- LaMgPtGe2 in I-4m2: PET-OMat-S (machine-learned potential) lowest zone-center optical phonon frequency (negative if imaginary) 64.15 cm⁻¹